Calculated properties

The 193Ir Mössbauer spectrum of CrMnIrAl in F-43m was studied in DFT-r2SCAN, where its δ(Ir) relative to metallic Ir equals 0.39 mm/s and its Ir quadrupole splitting equals 0.00 mm/s.
Ta5Pt3 in Cmmm was studied in DFT-r2SCAN, where its DOS at the Fermi level (SOC included) equals 0.71 per eV per atom and its cohesive energy with SOC equals 7.12 eV atom⁻¹.
Ag2PbF6 in P-1 was studied in r²SCAN+rVV10, where its Ag-projected spin moment magnitude from a calculation with spin-orbit coupling equals 0.42 μ_B.
Within DFT-r2SCAN, BiCrO4Cl in C2/m is found to have a conduction-band effective mass of 3.50 m_0.
Within r²SCAN+rVV10, AcNb6Cl18 in R-3 is found to have an effective DOS N_v (T = 300 K) of 2.4e+20 cm^-3, an energy offset ΔE to the next same-spin valence band of 1.03 eV and an energy distance to the opposite-spin VBM of 1.03 eV.
Within DFT-r2SCAN, BaAcAg4 in P6/mmm is found to have a plasma energy of 3.87 eV, a root-mean-square Fermi velocity of 5.13 ×10⁵ m/s, a ρ·λ of 19.2 ×10⁻¹⁶ Ω m², a minimum plasma frequency of 2.40 eV, a plasma frequency along the direction where it is highest of 4.42 eV and an electrical resistivity times electron mean free path (ρ·λ) for transport along the best axis of 15.5 ×10⁻¹⁶ Ω m².
InSn4As5 in R3m was studied in r²SCAN+rVV10, where its n(In 5s) per atom summed over filled states equals 1.0, its centroid of the occupied In 5s PDOS (E_VBM = 0) equals -6.33 eV, its n(In 5p) per atom summed over filled states equals 1.7, its n(Sn 5s) per atom summed over filled states equals 1.5, its centroid of the occupied Sn 5s PDOS (E_VBM = 0) equals -6.93 eV and its n(Sn 5p) per atom summed over filled states equals 2.2.
Within DFT-HSE06, Tl4GeSe4 in C2/c is found to have a calculated band-gap energy of 1.56 eV. In the lab, Tl4GeSe4 (monoclinic) shows a band gap of 1.6 eV.